Q: What does r2SCAN meta-GGA give for Hf4ZrN6 in Cmcm?
A: The formation energy is -1.88 eV per atom.

Q: What does r2SCAN+rVV10 give for CrTi3Se8 in R-3m (remark: the magnetic order is undecided)?
A: The largest atomic moment is 2.71 μB, the magnetisation is 0.00 T, the size of the spin polarisation at Fermi level is 0.00 % and the lead of parallel spins over the best other order is -3 meV per magnetic atom.

Q: What does r2SCAN meta-GGA give for TiRh36Sn23 in R3?
A: The magnetic moment is 0.00 μB per atom.

Q: What does r2SCAN+rVV10 give for the (11-20) CuPt-ordered GaAlAs2 surface?
A: The ionization energy is 5.40 eV.

Q: What does DFT (PBEsol) give for the (011) surface of Co2NiGe2 in Pmma (no spin)?
A: The surface energy is 2.03 J/m².

Task: estimate the r2SCAN+rVV10 result for LiCuIn2Se4 in #82.
Answer: shear modulus 18 GPa and Young's modulus 49 GPa

Task: estimate the HSE06 hybrid DFT result for BaV2N4 in #162.
Answer: calculated least direct gap 2.33 eV

Q: What does HSE06 hybrid DFT give for IrVSb4C6O6F26 in #1?
A: The calculated band gap is 3.37 eV.

Task: estimate the r2SCAN0 result for Ca8Pt6BNF48 in #148 (spin polarisation off).
Answer: calculated least direct gap 5.97 eV and density 4.49 g/cm³

Q: What does r2SCAN+rVV10 give for ZrAuIn in #216?
A: The formation energy is -0.60 eV per atom.

Task: estimate the r2SCAN meta-GGA result for YNiPb in #186.
Answer: density 9.14 g/cm³, energy above competing phases 36 meV/atom, cohesive energy 4.33 eV/atom and states at Fermi level 0.86 per eV per atom

Q: What does r2SCAN meta-GGA give for a F interstitial defect (F(i)) in Zr4AlN2 in #63?
A: The binding energy of one added F atom is 2.92 eV, the volume that one added F atom takes up is 7.0 Å³ and the change of the cell's net moment with one F atom added is 0.00 μB.

Q: What does r2SCAN meta-GGA give for the neutral Zn vacancy (VZn) in CuZn2GaTe4 in #121 (Zn-rich growth conditions)?
A: The formation energy is 1.74 eV.

Q: What does r2SCAN, against HSE06's band edges give for Co at the Ge position (CoGe) in olivine-type Mg2GeS4?
A: The defect's donor level, below the conduction-band bottom is 2.74 eV, the defect's acceptor level, above the valence-band top is 1.30 eV and the defect's deepest level, from the nearer band edge is 1.30 eV.

Task: estimate the r2SCAN meta-GGA result for Sc6CN2 in C2/m.
Answer: elongation of the equilibrium shape 1, flatness of the equilibrium shape 1.13, mean surface energy of the equilibrium shape 1.31 J/m² and formation energy of a 5 nm particle -0.958 eV per atom

Q: What does HSE06 hybrid DFT give for calcite-type InBO3 in R-3c (remark: without LO-TO splitting)?
A: The highest zone-center phonon is 1259 cm⁻¹.